Calculated properties

Within WC, the (11-20) face of Co2AgAl4 [R3m, no. 160] (4.2 Å film) is found to have a work function of 4.0 eV. Within r2SCAN+rVV10, F substituting for N (F_N) in cubic Cu3N (1 in 8) is found to have a substitution energy of -1.9 eV.